DFT results

LAK on r2SCAN geometries gives a Ga atom (bonded to 4 O; 3.29 Å from the defect) at an O vacancy holding one H (charge -1; as H on metal; the missing O was bonded to 2 In, 1 Ga and 1 Zn; nearest metals In at 1.6 Å, In at 2.0 Å, Zn at 2.2 Å, Ga at 3.3 Å and Ga at 3.4 Å) in glassy InGaZnO4 (remark: such values missed their lab check; a learned potential made the glass; metals trap two of the electrons, and in HSE06 such forms are almost never as stable as charge +1) a ⁷¹Ga C_Q of -11.7 MHz.